First-principles data

1. La2MnFeO6 in P4/mmm: GGA-PBE net magnetic moment 0.6 μB/atom
2. LiAsO3 in R-3c, +1% biaxial strain in the (0001) plane: GGA-PBEsol strain normal to the (0001) plane -0.295 %
3. CaMg2As2 in P-3m1: LDA computed smallest direct gap 1.482 eV
4. lutetium monotelluride in F-43m: PET-OMat-S (machine-learned potential) energy relative to the rocksalt structure 405.9 meV/atom